Ge2 Mn1 (space group C2/m) / r2SCAN+SOC / magnetic anisotropy constant 0.097 MJ/m³ / magnetic anisotropy energy 0.029 meV per magnetic atom
Fe3 Ge2 (space group R-3m) / r2SCAN+SOC / magnetic anisotropy constant 0.097 MJ/m³ / magnetic anisotropy energy 0.014 meV per magnetic atom
Cr3 N2 (space group I4/mmm) / r2SCAN+SOC / magnetic anisotropy constant -1.01 MJ/m³ / magnetic anisotropy energy -0.10 meV per magnetic atom
Co1 Fe1 Sc1 Zr1 (space group F-43m) / r2SCAN+SOC / magnetic anisotropy constant 0.025 MJ/m³ / magnetic anisotropy energy 0.0049 meV per magnetic atom
YCo2SiP (space group I4mm) / r2SCAN+SOC / magnetic anisotropy constant -0.46 MJ/m³ / magnetic anisotropy energy -0.10 meV per magnetic atom
Ru2PdPt9 (space group P4/mmm) / r2SCAN+SOC / magnetic anisotropy constant 3.03 MJ/m³ / magnetic anisotropy energy 1.7 meV per magnetic atom
NiPt2Au (space group R-3m) / r2SCAN+SOC / magnetic anisotropy constant 2.94 MJ/m³ / magnetic anisotropy field 23 T
Co15 Fe1 Ni4 (space group P4/mmm) / r2SCAN+SOC / magnetic anisotropy constant -0.10 MJ/m³ / magnetic anisotropy energy -0.0069 meV per magnetic atom
Co1 Ir2 (space group Cmcm) / r2SCAN+SOC / magnetic anisotropy constant 0.56 MJ/m³ / magnetic anisotropy energy 0.14 meV per magnetic atom
Ga1 Mn1 Nb1 (space group Imma) / r2SCAN+SOC / magnetic anisotropy constant 0.64 MJ/m³ / magnetic anisotropy energy 0.18 meV per magnetic atom
Hf1 O6 Sc2 V1 (space group R3) / r2SCAN+SOC / magnetic anisotropy constant 0.013 MJ/m³ / magnetic anisotropy energy 0.0094 meV per magnetic atom
FeCuAl2 (space group Fm-3m) / r2SCAN+SOC / magnetic anisotropy constant 0.54 MJ/m³ / magnetic anisotropy energy 0.17 meV per magnetic atom
Co1 Ni2 Ta1 (space group Pmmn) / r2SCAN+SOC / magnetic anisotropy constant 0.54 MJ/m³ / magnetic anisotropy energy 0.16 meV per magnetic atom
Ir1 Mn6 Ru1 (space group P4/m) / r2SCAN+SOC / magnetic anisotropy constant -2.30 MJ/m³ / magnetic anisotropy energy -0.26 meV per magnetic atom
Ca1 Co2 La2 (space group Cmmm) / r2SCAN+SOC / magnetic anisotropy constant 0.049 MJ/m³ / magnetic anisotropy energy 0.022 meV per magnetic atom
Co2 Cu1 Ni5 (space group Immm) / r2SCAN+SOC / magnetic anisotropy constant 0.45 MJ/m³